Simulation summary

formula; space group; system; functional; remark; result; experiment
Y2Zn17; #166; +1.2% biaxial strain in the (0001) plane; r2SCAN meta-GGA; -; "reflectance (589 nm) 61.22 %; refractive index n (λ = 589 nm) 4.038; extinction coefficient k at 589 nm 4.033; refractive index n (λ = 193 nm) 0.466; extinction coefficient k at 193 nm 2.147"; -
Mo3O8Sr2; #12; -; DFT (PBEsol); doubtful: two programs disagree under PBEsol; "reflectance (589 nm) 25.07 %; extinction coefficient k at 589 nm 1.261"; -
Pt2Si4Zr3; #12; -; TASK; -; "reflectance (589 nm) 51.62 %; refractive index n (λ = 589 nm) 3.429; extinction coefficient k at 589 nm 2.956; refractive index n (λ = 193 nm) 2.012; extinction coefficient k at 193 nm 2.146"; -
titanium monoselenide; #62; -1.2% biaxial strain in the (001) plane; GAM; -; "reflectance (589 nm) 46.91 %; refractive index n (λ = 589 nm) 2.914; extinction coefficient k at 589 nm 2.576; refractive index n (λ = 193 nm) 1.471; extinction coefficient k at 193 nm 2.344"; -
UNi4Zn; F-43m; +2.4% biaxial strain in the (001) plane, other dimensions held; r2SCAN meta-GGA; -; "reflectance (589 nm) 59.62 %; refractive index n (λ = 589 nm) 3.557; extinction coefficient k at 589 nm 3.804; refractive index n (λ = 193 nm) 1.314; extinction coefficient k at 193 nm 2.461"; -
RbICl6; R-3m; -; r2SCAN meta-GGA; doubtful: two programs disagree under PBEsol; "reflectance (589 nm) 24.65 %; extinction coefficient k at 589 nm 0.041"; -
BaCu2EuF2Se2; #99; -; DFT (PBEsol); -; "reflectance (589 nm) 24.54 %; refractive index n (λ = 589 nm) 2.922; extinction coefficient k at 589 nm 0.328; refractive index n (λ = 193 nm) 2.323; extinction coefficient k at 193 nm 2.288"; -
HfGaB4; Immm; -; r2SCAN meta-GGA; -; "reflectance (589 nm) 53.40 %; refractive index n (λ = 589 nm) 3.199; extinction coefficient k at 589 nm 3.134; refractive index n (λ = 193 nm) 1.667; extinction coefficient k at 193 nm 2.344"; -
Sc3As2Se; P-3m1; +1% uniaxial strain along [11-20]; r2SCAN meta-GGA; -; "reflectance (589 nm) 32.90 %; refractive index n (λ = 589 nm) 3.099; extinction coefficient k at 589 nm 1.292; refractive index n (λ = 193 nm) 1.863; extinction coefficient k at 193 nm 1.820"; -
AgAuIn2Te4; I-42m; -; DFT (PBEsol); -; "reflectance (589 nm) 32.49 %; refractive index n (λ = 589 nm) 3.264; extinction coefficient k at 589 nm 1.076; refractive index n (λ = 193 nm) 1.103; extinction coefficient k at 193 nm 1.988"; -
CaIrPd; Imma; -; DFT (PBEsol); -; "reflectance (589 nm) 61.79 %; refractive index n (λ = 589 nm) 2.535; extinction coefficient k at 589 nm 3.747; refractive index n (λ = 193 nm) 1.430; extinction coefficient k at 193 nm 1.609"; -
C6Si3Ti2V; #156; +2% uniaxial strain along [11-20], other dimensions held; DFT (PBEsol); -; "reflectance (589 nm) 42.84 %; refractive index n (λ = 589 nm) 4.255; extinction coefficient k at 589 nm 1.470; refractive index n (λ = 193 nm) 2.012; extinction coefficient k at 193 nm 1.745"; -
tetragonal RuTa; -; +1.5% uniaxial strain along [001]; DFT (PBEsol); -; "reflectance (589 nm) 54.57 %; refractive index n (λ = 589 nm) 4.364; extinction coefficient k at 589 nm 3.106; refractive index n (λ = 193 nm) 1.325"; -
Mo2N; I41/amd; -; DFT (PBEsol); -; "reflectance (589 nm) 57.55 %; refractive index n (λ = 589 nm) 4.453; refractive index n (λ = 193 nm) 1.430"; -
CoGe2Zr; #129; -; SCAN+rVV10; -; "reflectance (589 nm) 55.24 %; refractive index n (λ = 589 nm) 3.002; extinction coefficient k at 589 nm 3.289; refractive index n (λ = 193 nm) 1.712; extinction coefficient k at 193 nm 2.355"; -
Cd5S2SeTe2; I4mm; -; LAK; -; "reflectance (589 nm) 25.94 %; refractive index n (λ = 589 nm) 3.054; extinction coefficient k at 589 nm 0.243; refractive index n (λ = 193 nm) 1.889; extinction coefficient k at 193 nm 1.694"; -
AgCuHf2K2Te6; #38; -; DFT (PBEsol); -; "reflectance (589 nm) 40.53 %; refractive index n (λ = 589 nm) 3.270; extinction coefficient k at 589 nm 1.939; extinction coefficient k at 193 nm 2.047"; -
MoB-type tungsten monoboride; -; +4.5% uniaxial strain along [100], other dimensions held; r2SCAN meta-GGA; -; "reflectance (589 nm) 62.40 %; refractive index n (λ = 589 nm) 3.518; extinction coefficient k at 589 nm 4.125; refractive index n (λ = 193 nm) 2.260; extinction coefficient k at 193 nm 2.535"; -
Ag2ZnSnSTe3; Cm; -1% biaxial strain in the (001) plane; DFT (PBEsol); -; "reflectance (589 nm) 29.76 %; refractive index n (λ = 589 nm) 3.178; extinction coefficient k at 589 nm 0.802; refractive index n (λ = 193 nm) 1.453; extinction coefficient k at 193 nm 2.080"; -
GaInN2Ti6; #123; -; DFT (PBEsol); -; "reflectance (589 nm) 55.16 %; refractive index n (λ = 589 nm) 4.355; extinction coefficient k at 589 nm 3.190; refractive index n (λ = 193 nm) 1.352; extinction coefficient k at 193 nm 2.497"; -
magnesium metavanadate; #12; -; r2SCAN meta-GGA; doubtful: two programs disagree under PBEsol; "reflectance (589 nm) 15.88 %; extinction coefficient k at 193 nm 1.325"; -
PSnTe3; #11; -; r2SCAN meta-GGA; -; "reflectance (589 nm) 52.08 %; refractive index n (λ = 589 nm) 3.765; extinction coefficient k at 589 nm 2.954; refractive index n (λ = 193 nm) 0.954; extinction coefficient k at 193 nm 1.990"; -
Cu8V; #139; -; DFT (PBEsol); -; "reflectance (589 nm) 61.30 %; refractive index n (λ = 589 nm) 2.971; extinction coefficient k at 589 nm 3.865; refractive index n (λ = 193 nm) 1.042; extinction coefficient k at 193 nm 1.892"; -
AlIrO4; #109; at 10 GPa; r2SCAN meta-GGA; doubtful: two programs disagree under PBEsol; "reflectance (589 nm) 25.24 %; extinction coefficient k at 589 nm 1.208; refractive index n (λ = 193 nm) 2.255; extinction coefficient k at 193 nm 0.877"; -
Sb2Te3; I41md; -; v2-sregTM; -; "reflectance (589 nm) 57.09 %; refractive index n (λ = 589 nm) 4.811; extinction coefficient k at 589 nm 3.329; refractive index n (λ = 193 nm) 1.002; extinction coefficient k at 193 nm 1.777"; Sb2Te3 (trigonal, R-3m): refractive index = 9
WC-type ruthenium monoboride; -; at 6 GPa; DFT (PBEsol); -; "reflectance (589 nm) 44.54 %; refractive index n (λ = 589 nm) 3.620; extinction coefficient k at 589 nm 2.183; refractive index n (λ = 193 nm) 2.354; extinction coefficient k at 193 nm 2.037"; -
AlAsIn2Sb2; #156; -; DFT (PBEsol); -; "reflectance (589 nm) 42.19 %; refractive index n (λ = 589 nm) 4.018; extinction coefficient k at 589 nm 1.618; refractive index n (λ = 193 nm) 0.752; extinction coefficient k at 193 nm 2.117"; -
CuF6RbSc; #149; -; DFT (PBEsol); -; "reflectance (589 nm) 4.724 %; refractive index n (λ = 589 nm) 1.555; extinction coefficient k at 589 nm 0.000; refractive index n (λ = 193 nm) 1.597; extinction coefficient k at 193 nm 0.042"; -
NbRu3; #139; on the lattice of NbAl3; DFT (PBEsol); -; "reflectance (589 nm) 71.36 %; refractive index n (λ = 589 nm) 3.011; extinction coefficient k at 589 nm 5.095; refractive index n (λ = 193 nm) 0.770; extinction coefficient k at 193 nm 2.505"; -
ordered HgSe0.75S0.25; #6; -; MVS; doubtful: the cells may differ in a second way, such as a distortion that only some of them made, so their differences needn't come from the stated change; reflectance (589 nm) 24.22 %; -
Cr; Im-3m; -1% biaxial strain in the (001) plane; DFT (PBEsol); -; "reflectance (589 nm) 62.34 %; refractive index n (λ = 589 nm) 4.512; refractive index n (λ = 193 nm) 0.703"; unstrained Cr (Im-3m): refractive index = 3.281 (at 668 nm, polished bulk mirror, reflected-light polarimetry)
TaP; I41md; -1.5% biaxial strain in the (100) plane; SCAN; -; "reflectance (589 nm) 48.45 %; refractive index n (λ = 589 nm) 4.298; extinction coefficient k at 589 nm 2.298; refractive index n (λ = 193 nm) 2.737; extinction coefficient k at 193 nm 2.543"; -